Relaxed structures from a DFT study of AlH(CH3)2I adsorbed on Al/Cu-terminated θ-CuAl2(101)

They can include metastable forms and reference structures, such as a clean host or a free molecule. Learned potentials proposed many of the starting structures, and made any amorphous part.

A slab (Al49C2Cu24H7I), relaxed in rev-vdW-DF2 with the first 30 atoms held:
83
Lattice="12.0884 0 0 -3.0221 11.6434 0 0 0 25" pbc="T T F"
Al 3.979 2.763 6
Al 10.023 2.763 6
Al 0.957 6.644 6
Al 7.001 6.644 6
Al -2.065 10.525 6
Al 3.979 10.525 6
Cu 0 1.254 6.348
Cu 6.044 1.254 6.348
Cu 3.022 5.135 6.348
Cu 9.066 5.135 6.348
Cu 0 9.016 6.348
Cu 6.044 9.016 6.348
Al 0.957 3.626 6.696
Al 7.001 3.626 6.696
Al 3.979 7.507 6.696
Al 10.023 7.507 6.696
Al 0.957 11.388 6.696
Al 7.001 11.388 6.696
Al 2.065 1.235 7.896
Al 8.11 1.235 7.896
Al -0.957 5.116 7.896
Al 5.088 5.116 7.896
Al 2.065 8.997 7.896
Al 8.11 8.997 7.896
Cu 3.022 3.607 8.244
Cu 9.066 3.607 8.244
Cu 0 7.488 8.244
Cu 6.044 7.488 8.244
Cu 3.022 11.369 8.244
Cu 9.066 11.369 8.244
Al 5.08 2.099 8.582
Al 11.133 2.079 8.627
Al 2.058 5.967 8.59
Al 8.091 5.957 8.595
Al -0.971 9.841 8.592
Al 5.053 9.842 8.582
Al 0.959 11.366 9.726
Al 0.996 3.575 9.777
Al 7.02 3.568 9.765
Al 10.031 7.436 9.762
Al 3.981 7.465 9.783
Al 7.006 11.32 9.752
Cu -0.024 5.912 10.134
Cu 9.044 9.796 10.14
Cu 9.061 2.036 10.155
Cu 3.016 2.051 10.159
Cu 6.022 5.926 10.153
Cu 2.998 9.81 10.156
Al 0.977 0.493 10.51
Al 7.003 0.485 10.525
Al 3.997 4.374 10.504
Al 10.027 4.362 10.502
Al 0.979 8.228 10.454
Al 7.025 8.236 10.51
Al 5.047 2.001 11.643
Al 2.022 5.877 11.604
Al -1.025 9.733 11.62
Al 5.074 9.755 11.595
Al 11.13 1.989 11.682
Al 8.066 5.865 11.659
Cu 3.041 0.434 12.033
Cu 9.105 0.422 12.036
Cu 0.025 4.289 12.008
Cu 6.072 4.3 12.041
Cu 9.092 8.172 12.037
Cu 3.034 8.191 12.112
Al 1.584 10.255 12.227
Al 7.709 2.505 12.35
Al -1.364 6.365 12.348
Al 7.723 10.274 12.35
Al 1.773 2.57 12.422
Al 4.677 6.375 12.364
H 2.274 9.125 13.338
Al 3.147 0.598 14.524
I 2.752 3.404 14.843
H 0.593 0.205 14.863
H 5.704 0.994 14.876
H -1.507 10.366 15.197
C -1.505 11.463 15.322
C 4.92 0.4 15.373
H 2.229 10.991 15.376
H 1.474 0.035 16.402
H 4.867 0.731 16.424

A slab (Al49C2Cu24H7I), relaxed in rev-vdW-DF2 with the first 30 atoms held:
83
Lattice="12.0884 0 0 -3.0221 11.6434 0 0 0 25" pbc="T T F"
Al 3.979 2.763 6
Al 10.023 2.763 6
Al 0.957 6.644 6
Al 7.001 6.644 6
Al -2.065 10.525 6
Al 3.979 10.525 6
Cu 0 1.254 6.348
Cu 6.044 1.254 6.348
Cu 3.022 5.135 6.348
Cu 9.066 5.135 6.348
Cu 0 9.016 6.348
Cu 6.044 9.016 6.348
Al 0.957 3.626 6.696
Al 7.001 3.626 6.696
Al 3.979 7.507 6.696
Al 10.023 7.507 6.696
Al 0.957 11.388 6.696
Al 7.001 11.388 6.696
Al 2.065 1.235 7.896
Al 8.11 1.235 7.896
Al -0.957 5.116 7.896
Al 5.088 5.116 7.896
Al 2.065 8.997 7.896
Al 8.11 8.997 7.896
Cu 3.022 3.607 8.244
Cu 9.066 3.607 8.244
Cu 0 7.488 8.244
Cu 6.044 7.488 8.244
Cu 3.022 11.369 8.244
Cu 9.066 11.369 8.244
Al 5.071 2.072 8.605
Al 11.09 2.076 8.606
Al 2.054 5.967 8.591
Al 8.101 5.978 8.588
Al -0.972 9.846 8.593
Al 5.08 9.851 8.589
Al 0.967 3.566 9.746
Al 6.987 3.592 9.72
Al 3.993 7.447 9.757
Al 10.042 7.456 9.759
Al 0.968 11.327 9.762
Al 7.003 11.337 9.783
Cu 3.013 2.047 10.147
Cu 0 5.932 10.144
Cu 6.031 5.933 10.133
Cu 3.01 9.805 10.141
Cu 9.033 2.062 10.219
Cu 9.057 9.811 10.151
Al 0.991 0.483 10.51
Al 7.005 0.518 10.51
Al 3.997 4.382 10.503
Al 10.042 4.406 10.48
Al 0.966 8.263 10.516
Al 7.039 8.254 10.481
Al 11.131 2.006 11.608
Al 5.07 9.731 11.584
Al 5.099 2.027 11.664
Al 2.034 5.881 11.656
Al 8.052 5.897 11.65
Al -0.989 9.766 11.659
Cu 3.068 0.444 12.039
Cu 0.04 4.316 12.026
Cu 6.059 4.328 12.017
Cu 3.055 8.197 12.033
Cu 9.106 8.18 12.037
Cu 9.086 0.411 12.091
Al 1.708 2.556 12.342
Al -1.341 6.399 12.343
Al 1.684 10.295 12.348
Al 8.018 2.938 12.357
Al 4.698 6.408 12.354
Al 7.728 10.248 12.353
H 9.22 3.543 13.462
I 7.794 0.91 14.508
H 11.435 1.705 14.955
Al 9.29 3.141 15.131
C 11.078 2.509 15.617
H -0.275 3.328 15.572
H 7.177 4.544 15.585
C 8.141 4.397 16.095
H 8.628 5.382 16.175
H 11.074 2.117 16.648
H 7.932 4.05 17.119

A slab (Al49C2Cu24H7I), relaxed in rev-vdW-DF2 with the first 30 atoms held:
83
Lattice="12.0884 0 0 -3.0221 11.6434 0 0 0 25" pbc="T T F"
Al 3.979 2.763 6
Al 10.023 2.763 6
Al 0.957 6.644 6
Al 7.001 6.644 6
Al -2.065 10.525 6
Al 3.979 10.525 6
Cu 0 1.254 6.348
Cu 6.044 1.254 6.348
Cu 3.022 5.135 6.348
Cu 9.066 5.135 6.348
Cu 0 9.016 6.348
Cu 6.044 9.016 6.348
Al 0.957 3.626 6.696
Al 7.001 3.626 6.696
Al 3.979 7.507 6.696
Al 10.023 7.507 6.696
Al 0.957 11.388 6.696
Al 7.001 11.388 6.696
Al 2.065 1.235 7.896
Al 8.11 1.235 7.896
Al -0.957 5.116 7.896
Al 5.088 5.116 7.896
Al 2.065 8.997 7.896
Al 8.11 8.997 7.896
Cu 3.022 3.607 8.244
Cu 9.066 3.607 8.244
Cu 0 7.488 8.244
Cu 6.044 7.488 8.244
Cu 3.022 11.369 8.244
Cu 9.066 11.369 8.244
Al 5.08 2.099 8.582
Al 11.133 2.079 8.628
Al 2.058 5.967 8.59
Al 8.091 5.957 8.595
Al -0.97 9.841 8.592
Al 5.053 9.842 8.582
Al 0.959 11.366 9.726
Al 0.996 3.576 9.777
Al 7.019 3.568 9.765
Al 10.031 7.437 9.762
Al 3.981 7.465 9.783
Al 7.006 11.32 9.752
Cu -0.025 5.912 10.134
Cu 9.044 9.796 10.14
Cu 9.061 2.036 10.154
Cu 3.016 2.051 10.158
Cu 6.022 5.926 10.153
Cu 2.997 9.81 10.156
Al 0.977 0.493 10.51
Al 7.003 0.486 10.525
Al 3.997 4.374 10.504
Al 10.027 4.362 10.502
Al 0.979 8.229 10.454
Al 7.024 8.237 10.51
Al 5.047 2.001 11.643
Al 2.022 5.878 11.603
Al -1.025 9.734 11.62
Al 5.074 9.755 11.595
Al 11.13 1.989 11.682
Al 8.065 5.865 11.66
Cu 3.041 0.435 12.033
Cu 9.105 0.422 12.036
Cu 0.024 4.289 12.007
Cu 6.071 4.3 12.041
Cu 9.092 8.172 12.037
Cu 3.034 8.192 12.113
Al 1.583 10.256 12.227
Al 7.709 2.505 12.349
Al -1.364 6.365 12.348
Al 7.723 10.274 12.35
Al 1.771 2.568 12.422
Al 4.677 6.375 12.364
H 2.275 9.126 13.338
Al 3.15 0.606 14.523
I 2.737 3.411 14.844
H 0.601 0.189 14.862
H 5.702 1.033 14.875
H -1.484 10.36 15.2
C -1.494 11.457 15.322
C 4.926 0.427 15.37
H 2.249 11.022 15.368
H 1.482 0.031 16.402
H 4.869 0.753 16.422

A slab (Al49C2Cu24H7I), relaxed in rev-vdW-DF2 with the first 30 atoms held:
83
Lattice="12.0884 0 0 -3.0221 11.6434 0 0 0 25" pbc="T T F"
Al 3.979 2.763 6
Al 10.023 2.763 6
Al 0.957 6.644 6
Al 7.001 6.644 6
Al -2.065 10.525 6
Al 3.979 10.525 6
Cu 0 1.254 6.348
Cu 6.044 1.254 6.348
Cu 3.022 5.135 6.348
Cu 9.066 5.135 6.348
Cu 0 9.016 6.348
Cu 6.044 9.016 6.348
Al 0.957 3.626 6.696
Al 7.001 3.626 6.696
Al 3.979 7.507 6.696
Al 10.023 7.507 6.696
Al 0.957 11.388 6.696
Al 7.001 11.388 6.696
Al 2.065 1.235 7.896
Al 8.11 1.235 7.896
Al -0.957 5.116 7.896
Al 5.088 5.116 7.896
Al 2.065 8.997 7.896
Al 8.11 8.997 7.896
Cu 3.022 3.607 8.244
Cu 9.066 3.607 8.244
Cu 0 7.488 8.244
Cu 6.044 7.488 8.244
Cu 3.022 11.369 8.244
Cu 9.066 11.369 8.244
Al 5.054 2.08 8.604
Al 11.114 2.072 8.608
Al 2.053 5.974 8.586
Al 8.099 5.965 8.593
Al -0.97 9.846 8.588
Al 5.069 9.848 8.592
Al 0.952 3.586 9.722
Al 7.017 3.565 9.754
Al 10.037 7.444 9.759
Al 3.988 7.46 9.751
Al 0.951 11.342 9.77
Al 7.01 11.325 9.762
Cu -0.013 5.926 10.142
Cu 6.038 5.928 10.143
Cu 9.048 9.799 10.137
Cu 9.058 2.045 10.156
Cu 2.996 2.063 10.197
Cu 3.006 9.818 10.152
Al 0.956 0.517 10.483
Al 7.029 0.489 10.509
Al 3.992 4.393 10.505
Al 10.04 4.372 10.504
Al 0.982 8.258 10.483
Al 7.007 8.26 10.514
Al 5.075 2.003 11.627
Al 2.019 5.897 11.633
Al -0.992 9.734 11.593
Al 11.146 2.01 11.68
Al 8.078 5.879 11.653
Al 5.051 9.765 11.658
Cu 9.109 0.438 12.04
Cu 0.014 4.312 12.019
Cu 6.084 4.316 12.028
Cu 3.049 8.19 12.036
Cu 9.095 8.194 12.035
Cu 3.018 0.411 12.081
Al 4.708 6.426 12.331
Al 1.664 10.259 12.335
Al 7.727 10.292 12.347
Al 7.734 2.539 12.354
Al 1.93 2.855 12.366
Al -1.354 6.4 12.351
H 2.025 1.08 13.251
I 3.144 3.553 14.82
Al 2.348 0.961 15.016
H 4.823 0.215 15.228
H -0.159 1.582 15.204
H -2.932 11.486 15.483
H 0.7 10.496 15.557
C 0.508 0.845 15.679
C 0.848 11.578 15.701
H 3.966 0.116 16.785
H 0.471 1.01 16.767

A slab (Al49C2Cu24H7I), relaxed in rev-vdW-DF2 with the first 30 atoms held:
83
Lattice="12.0884 0 0 -3.0221 11.6434 0 0 0 25" pbc="T T F"
Al 3.979 2.763 6
Al 10.023 2.763 6
Al 0.957 6.644 6
Al 7.001 6.644 6
Al -2.065 10.525 6
Al 3.979 10.525 6
Cu 0 1.254 6.348
Cu 6.044 1.254 6.348
Cu 3.022 5.135 6.348
Cu 9.066 5.135 6.348
Cu 0 9.016 6.348
Cu 6.044 9.016 6.348
Al 0.957 3.626 6.696
Al 7.001 3.626 6.696
Al 3.979 7.507 6.696
Al 10.023 7.507 6.696
Al 0.957 11.388 6.696
Al 7.001 11.388 6.696
Al 2.065 1.235 7.896
Al 8.11 1.235 7.896
Al -0.957 5.116 7.896
Al 5.088 5.116 7.896
Al 2.065 8.997 7.896
Al 8.11 8.997 7.896
Cu 3.022 3.607 8.244
Cu 9.066 3.607 8.244
Cu 0 7.488 8.244
Cu 6.044 7.488 8.244
Cu 3.022 11.369 8.244
Cu 9.066 11.369 8.244
Al 5.065 2.091 8.58
Al 11.121 2.102 8.57
Al 2.045 5.963 8.586
Al 8.081 5.957 8.574
Al -1.01 9.834 8.594
Al 5.081 9.841 8.605
Al 0.987 3.578 9.748
Al 10.041 7.428 9.719
Al 0.958 11.318 9.74
Al 7.002 11.38 9.722
Al 7.018 3.567 9.751
Al 3.986 7.426 9.756
Cu 3.016 2.034 10.142
Cu 9.048 2.05 10.144
Cu -0.015 5.915 10.145
Cu 6.02 5.898 10.146
Cu 3.001 9.805 10.148
Cu 9.019 9.824 10.211
Al 0.967 0.5 10.498
Al 7.005 0.506 10.473
Al 3.979 4.365 10.503
Al 10.033 4.366 10.508
Al 0.971 8.232 10.502
Al 7.01 8.184 10.484
Al 11.123 2.038 11.58
Al 8.061 5.824 11.647
Al -0.988 9.739 11.608
Al 5.009 9.742 11.605
Al 5.024 1.975 11.652
Al 2.017 5.868 11.659
Cu 3.04 0.406 12.022
Cu 0.041 4.297 12.031
Cu 6.043 4.291 12.037
Cu 9.122 8.097 11.966
Cu 3.039 8.176 12.027
Cu 9.065 0.461 12.057
Al 7.575 10.169 12.233
Al 1.673 2.502 12.334
Al 7.636 2.469 12.338
Al 4.67 6.38 12.343
Al 1.642 10.252 12.339
Al -1.349 6.337 12.362
H 10.463 0.818 12.815
Al 8.712 0.459 14.528
H 4.084 10.054 14.744
I 7.881 9.845 14.806
H 10.589 2.165 15.116
H 3.254 11.575 15.139
C 4.206 11.026 15.246
C 9.674 1.796 15.604
H 9.022 2.667 15.789
H 4.366 10.836 16.32
H 9.954 1.378 16.584

A slab (Al49C2Cu24H7I), relaxed in rev-vdW-DF2 with the first 30 atoms held:
83
Lattice="12.0884 0 0 -3.0221 11.6434 0 0 0 25" pbc="T T F"
Al 3.979 2.763 6
Al 10.023 2.763 6
Al 0.957 6.644 6
Al 7.001 6.644 6
Al -2.065 10.525 6
Al 3.979 10.525 6
Cu 0 1.254 6.348
Cu 6.044 1.254 6.348
Cu 3.022 5.135 6.348
Cu 9.066 5.135 6.348
Cu 0 9.016 6.348
Cu 6.044 9.016 6.348
Al 0.957 3.626 6.696
Al 7.001 3.626 6.696
Al 3.979 7.507 6.696
Al 10.023 7.507 6.696
Al 0.957 11.388 6.696
Al 7.001 11.388 6.696
Al 2.065 1.235 7.896
Al 8.11 1.235 7.896
Al -0.957 5.116 7.896
Al 5.088 5.116 7.896
Al 2.065 8.997 7.896
Al 8.11 8.997 7.896
Cu 3.022 3.607 8.244
Cu 9.066 3.607 8.244
Cu 0 7.488 8.244
Cu 6.044 7.488 8.244
Cu 3.022 11.369 8.244
Cu 9.066 11.369 8.244
Al 5.061 2.098 8.571
Al 11.108 2.082 8.592
Al 2.064 5.975 8.587
Al 8.083 5.957 8.589
Al -0.981 9.827 8.587
Al 5.037 9.833 8.588
Al 0.959 3.597 9.7
Al 6.997 11.315 9.748
Al 0.929 11.388 9.67
Al 7.016 3.568 9.755
Al 10.031 7.428 9.757
Al 3.995 7.45 9.777
Cu 9.052 2.034 10.142
Cu -0.013 5.914 10.147
Cu 6.024 5.912 10.143
Cu 9.029 9.791 10.132
Cu 2.989 2.045 10.169
Cu 2.978 9.812 10.191
Al 0.966 0.476 10.478
Al 7.016 0.477 10.513
Al 3.987 4.365 10.497
Al 10.033 4.369 10.501
Al 0.99 8.213 10.487
Al 7.012 8.225 10.507
Al 5.08 2.002 11.567
Al 2.023 5.829 11.645
Al -1.03 9.714 11.582
Al 5.078 9.758 11.578
Al 11.069 1.984 11.667
Al 8.057 5.86 11.655
Cu 9.097 0.414 12.031
Cu -0.018 4.323 12.04
Cu 6.084 4.282 12.033
Cu 9.076 8.175 12.028
Cu 3.021 0.448 12.112
Cu 3.074 8.134 12.068
Al 1.606 2.579 12.226
Al 1.605 10.317 12.173
Al 7.723 2.502 12.344
Al 7.709 10.264 12.346
Al 4.689 6.31 12.36
Al -1.38 6.39 12.357
H 2.298 1.337 13.34
Al 0.445 11.614 14.536
I 2.297 9.203 14.574
H -1.422 9.825 14.846
H 5.687 1.257 14.933
C 4.693 1.236 15.407
H 4.289 2.262 15.366
C -1.074 10.712 15.398
H -1.928 11.407 15.478
H -0.806 10.39 16.417
H 4.832 0.971 16.468
